C12H16Cl4N2O6Pt (space group P-1) by r²SCAN+rVV10 -> electric field gradient Vzz at N 1.68 ×10²¹ V/m², EFG asymmetry (N) 0.09, magnitude of CQ(N) 0.831 MHz, max. NQR freq. (N) 0.641 MHz
ordered Ba0.5Sr0.5CeO3 (space group P21/m) by r²SCAN -> electric field gradient Vzz at Ba -6.50 ×10²¹ V/m², EFG asymmetry (Ba) 0.15, magnitude of CQ(Ba) 37.1 MHz, max. NQR freq. (Ba) 18.6 MHz, electric field gradient Vzz at Sr -6.82 ×10²¹ V/m², EFG asymmetry (Sr) 0.01